Calculated properties

[DFT-PBEsol] SiO2 (P6222), +2.4% biaxial strain in the (0001) plane: strain perpendicular to the (0001) plane = -2.943 %
[PET-OMat-S (machine-learned potential)] Sn3Ge2Si (Imm2): formation energy from the elements = 0.06 eV/atom
[PBE0] lithium hydroxide (P4/nmm): computed VBM–CBM gap = 6.89 eV
[SevenNet-l3i5 (machine-learned potential)] Ca3Mg2 (P4/mbm) (remark: doubtful: it relaxed to a cell whose proportions differ from the given one's by over 8%): stiffness matrix element C44 = 14.72 GPa, Hill-averaged Poisson ratio = 0.327, speed of sound (longitudinal, polycrystalline) = 4.874 km/s, transverse wave speed cT in a polycrystalline solid = 2.471 km/s, Debye characteristic temperature from elastic data = 253.0 K
[optB88-vdW] ScZn2Te3H (P-6m2): density of electronic states g(E) within roughly 0.2 eV on either side of the Fermi level = 0.159 states/eV per atom
[PET-MAD-S 1.6 (machine-learned potential)] Ga3NP2 (P3m1): stiffness matrix element C44 = 53.86 GPa, Hill-averaged Poisson ratio = 0.258, Vickers hardness predicted by an empirical model = 8.781 GPa, speed of sound (longitudinal, polycrystalline) = 6.225 km/s, transverse wave speed cT in a polycrystalline solid = 3.555 km/s, Debye characteristic temperature from elastic data = 456.1 K
[DFT-PBEsol] Ta2MoCd (Fm-3m): calculated density = 13.66 g/cm3, average nearest-neighbour interatomic distance = 2.824 Å, unit-cell parameter a = 6.521 Å, mean bond length between the Cd site and its 8 nearest neighbours = 2.824 Å
[DFT-PBE] Ba2Ti2Co2As4O (I4/mmm): magnetization M = 0.11 Bohr magnetons per atom
[DFT-PBEsol] Ba2ScNbO6 (P4/mmm), +1% uniaxial strain along [110]: computed smallest direct gap = 0.621 eV
[mBJ] HgCd2SeTe2 (Imm2): computed VBM–CBM gap = 1.04 eV
[PBE+D3] MgCdZnSe3 (P3m1) (remark: doubtful): density of electronic states g(E) within roughly 0.2 eV on either side of the Fermi level = 0.061 states/eV per atom
[CHGNet 0.3.0 (machine-learned potential)] TaHfCN (R3m): cell volume per atom = 11.5 Å^3/atom
[DFT-PBEsol] NaLaHf2O6 (Amm2), at 4 GPa: computed VBM–CBM gap = 3.74 eV
[DFT-r2SCAN] FeO (Fm-3m), started as rocksalt: magnetization M = 2.00 Bohr magnetons per atom
[PET-OMat-S (machine-learned potential)] ZrWGe2 (P-6m2) (remark: doubtful: the cell is unstable against strain in DFT): stiffness matrix element C11 = 128.1 GPa, stiffness matrix element C12 = 170.7 GPa, stiffness matrix element C13 = 112.6 GPa, stiffness matrix element C33 = 163.6 GPa, stiffness matrix element C44 = 79.81 GPa
[DFT-r2SCAN] ZnTeMoO6, freestanding sheet, in the unit cell of CdTeMoO6: average nearest-neighbour interatomic distance = 1.858 Å, thickness t measured between outermost atomic centres = 7.473 Å, mean bond length between the Zn site and its 4 nearest neighbours = 2.113 Å